Calculated properties

| Formula | Symmetry | Functional | Result |
|---|---|---|---|
| Ti5Pd25Te8 | I4/m, tetragonal | DFT-r2SCAN | mass density 8.34 g/cm3; cohesive energy (E_coh) 4.27 eV atom⁻¹; density of states at the Fermi level 0.358 per eV per atom |
| BiGeSe2I (11-20) | R3m, rhombohedral | r²SCAN+D4 | surface energy γ 0.32 J m⁻² |